First-principles data

Crystal  Space group  Case  Method  Result  experiment
Ag<sub>2</sub>AuGaF<sub>6</sub>(010) surface  C2/m  film thickness 17.1 Å  DFT (PBEsol)  theoretical energy band gap 1.3 eV  -
Ti8C4O3  C2/m  neutral Ti vacancy (next to 2 C and 3 O), 30-atom cell, from the pure elements  DFT (r2SCAN)  energy of formation 2.7 eV  -
Pd2Al  Pnma  Mo substituting for Pd (site 2 of 2), 6.25% Mo  DFT (r2SCAN)  density of electronic states g(E) within roughly 0.4 eV on either side of the Fermi level 0.410 states/eV per atom  -
CsCl-type ThSe(110) surface  -  film thickness 5.1 Å  HSEsol  theoretical energy band gap 0.0 eV  bulk ThSe (Fm-3m): band gap 0 eV (a metal, no gap)
W2MoN3  P1  neutral W vacancy (site 3 of 3), 36-atom cell  DFT (PBEsol)  density of electronic states g(E) within roughly 0.4 eV on either side of the Fermi level 0.450 states/eV per atom  -
SrNbIr<sub>2</sub>Al  I-4m2  zirconium on the niobium site (Zr<sub>Nb</sub>), substitution level 1/5  SG4  density of electronic states g(E) within roughly 0.4 eV on either side of the Fermi level 0.745 states/eV per atom  -
Nb2VMo  Fm-3m  -  SevenNet-0 (machine-learned potential)  lowest zone-center optical phonon frequency (negative if imaginary) 51.22 cm⁻¹  -
CaTi<sub>2</sub>Ga<sub>4</sub>  I4/mmm  neutral titanium-site vacancy (V<sub>Ti</sub>), 28-atom host supercell  DFT (r2SCAN)  density of electronic states g(E) within roughly 0.4 eV on either side of the Fermi level 0.722 states/eV per atom  -